Calculated properties

Nb2Ru6B (Fm-3m)
functional: WC
density of states within about 0.2 eV of the Fermi level: 0.722 states/eV per atom

zirconium monosulfide (100) surface (P4/nmm, no. 129), 5.4-Å-thick slab
functional: r²SCAN+SOC
density of states within about 0.2 eV of the Fermi level: 0.912 states/eV per atom

tin antimonide (SnSb₃) (R3̄m, no. 166)
functional: DFT (PBEsol)
density of states within about 0.2 eV of the Fermi level: 0.344 states/eV per atom

platinum silicide (Pt₄Si) (P4/nmm, no. 129), (100) slab, 7.9-Å-thick slab
functional: BLYP
remark: doubtful
density of states within about 0.2 eV of the Fermi level: 0.679 states/eV per atom